Simulation summary

NbPTe(011) in Immm, orthorhombic
functional: r2SCAN+rVV10
work function: 5.05 eV

TlNbSe₃ in P2₁2₁2₁, orthorhombic, temperature: 600, bands: hse06, carriers: electrons, doping: 19
functional: r2SCAN's bands fitted to HSE06's (with spin-orbit coupling)
band gap of the bands used, in HSE06 with spin-orbit coupling: 0.61 eV

MgIn2SnN4 in Pmn21
functional: r2SCAN+rVV10
density: 6.08 g/cm³
energy above competing phases: 1 meV/atom
cohesive energy: 4.07 eV/atom

Cs2Mo4O13 in R3, temperature: 300, mass of: Cs, mass: 204.4
functional: Boltzmann equation in r2SCAN+U, with Cs's mass set to 204.4
mean lattice thermal conductivity at 300 K by the Boltzmann equation in r2SCAN+U, with one element's mass changed: 1.11 W/(m K)
lattice thermal conductivity in its best direction at 300 K by the Boltzmann equation in r2SCAN+U, with one element's mass changed: 1.42 W/(m K)
lattice thermal conductivity in its worst direction at 300 K by the Boltzmann equation in r2SCAN+U, with one element's mass changed: 0.48 W/(m K)
ratio of the best direction's lattice thermal conductivity to the worst's at 300 K by the Boltzmann equation in r2SCAN+U, with one element's mass changed: 2.93
mean lattice thermal conductivity with one isotope of each element at 300 K by the Boltzmann equation in r2SCAN+U, with one element's mass changed: 1.11 W/(m K)
mean width of the phonons, as a share of their frequency, at 300 K by the Boltzmann equation in r2SCAN+U, with one element's mass changed: 2.80 %